Simulation summary

Within r2SCAN on r2SCAN+rVV10 geometries, a surface Zn atom (bonded to 2 O, and to N of the adsorbate; 0.2 Å above the adsorbate-free surface's top heavy atom) beside the adsorbed product of the step Hf(NMe2)4 → Hf(NMe2)3* + NMe2* on bare wurtzite ZnO(10-10) (coverage 0.75 per nm²) (remark: the product may have lower forms) is found to have a ground-state partial charge on Zn from Bader analysis of 1.21 e and a Bader charge of Zn with the core hole (hole charge included) of 1.78 e.